First-principles data

At the r2SCAN+rVV10 level, ordered Cs0.5Rb0.5CuS (space group P2_1/m) shows a bulk elastic modulus of 21 GPa.

According to r2SCAN+U, MnCr3(PO4)4 (space group Pm) has a bulk elastic modulus of 82 GPa.

According to r2SCAN+rVV10, Rb2Sb4S7 (space group P-1) has a bulk elastic modulus of 18 GPa.

According to r2SCAN+rVV10, ordered Y2AsTe0.5Se0.5 (space group P2/m) has a bulk elastic modulus of 78 GPa.